Simulation summary

[HSE06 ΔSCF on r2SCAN geometries] non-crystalline In–Ga–Zn oxide with [In]:[Ga]:[Zn] = 1:3:2, Ga atom (neighbours O at 1.82, 1.83, 1.84 and 1.93 Å; nearest metal Ga at 3.09 Å), no defects, quench #5 (remark: not checked against measurements; a learned potential made the glass): core-electron binding energy shift ΔCEBE of Ga 2p from the Ga mean in the defect-free film = -0.12 eV